Crystal & Space group & Case & Method & Remark & Result \\
\hline
MnSr$_{2}$TeO$_{6}$ & I4/m, no. 87 & (100) surface plane, t$_{film}$ = 5.6 Å & r2SCAN & not the ground state & average distance from each atom to its closest neighbor 1.978 Å; film thickness measured between the outermost atomic centers 4.803 Å; smallest interatomic separation 1.713 Å \\
ZnSr$_{2}$BaF$_{8}$ & P2/m, no. 10 & neutral $\mathrm{Va_{F}}$ defect (4-fold site), 36-atom supercell & HSEsol & - & calculated largest eigenvalue gap in the neighborhood of the Fermi level 4.773 eV; calculated energy gap between occupied and unoccupied states 1.590 eV; M$_{tot}$ per cell 1 μB; largest on-site spin moment 0.249 μB \\
Al$_{4}$Co$_{5}$Nb & P4/mmm, no. 123 & $\mathrm{Cu_{Co}}$ defect (site 2 of 3), 1/20 substitution & r2SCAN & - & D(E) averaged from about 0.4 eV below to about 0.4 eV above E$_{F}$ 0.416 states/eV per atom \\
Sn$_{2}$Si$_{9}$C & P3m1, no. 156 & $\mathrm{Co_{Si}}$ defect (site 6 of 9), 1/27 substitution & PBEsol & - & D(E) averaged from about 0.4 eV below to about 0.4 eV above E$_{F}$ 0.211 states/eV per atom \\
VLiF$_{4}$ & Cmmm, no. 65 & - & LDA & doubtful: it includes the strain energy of another functional's geometry & formation energy -3.04 eV/atom \\
MnPtGe & P-6m2 & - & PBEsol+DMFT & - & largest persistent d-electron local moment in the paramagnet 3.658 μB; maximum instantaneous local moment of a d shell 3.789 μB \\
Ba3GeO5 & P-43m & Cs substituting for Ba, 1 in 12 & r2SCAN & - & cell parameter a 5.588 Å; mean dopant-site bond length (CN = 6) 2.986 Å; volume change per atom 0.985 % \\
Mo3VSe7Te & P3m1 & Sb substituting for Se (site 4 of 7), 1 in 21 & HSE06+D3(BJ) & - & D(E) averaged from about 0.4 eV below to about 0.4 eV above E$_{F}$ 0.102 states/eV per atom; near-E$_{F}$ spin polarization -47.77 %; M$_{tot}$ per cell 3.879 μB; largest on-site spin moment 1.422 μB \\
Mo$_{2}$NbHfN$_{4}$ & P3m1, no. 156 & $\mathrm{W_{Nb}}$ defect, 1/4 substitution & r2SCAN & - & cell parameter a 2.961 Å; unit-cell parameter c 11.09 Å; mean dopant-site bond length (CN = 6) 2.162 Å; volume change per atom -0.368 % \\
Pd$_{8}$Ir & I4/mmm, no. 139 & - & PBEsol & - & lowest optical-branch frequency at the BZ center (negative for an imaginary mode) 119.8 cm-1 \\
AuAsTe & Pca2$_{1}$, no. 29 & ultrathin sheet, 1 layer thick & HISS & - & calculated E$_{g}$^dir 1.335 eV \\
ordered Hf$_{0.25}$Zr$_{0.75}$ & Pmm2, no. 25 & neutral $\mathrm{Hf_{Zr}}$ defect (site 2 of 3), supercell size: 32 atoms, chemical potential limit: Zr-rich & PBEsol & - & formation enthalpy -0.01 eV \\